Ge(100)-(2×1) with one H on each dimer atom and adsorbed GeH4, associative (non-dissociative) adsorption at 0.78 nm⁻² by r²SCAN+rVV10 => shortest nonbonded distance from adsorbate Ge to surface H 3.05 Å, largest change in Ge-H bond length on adsorption 0.006 Å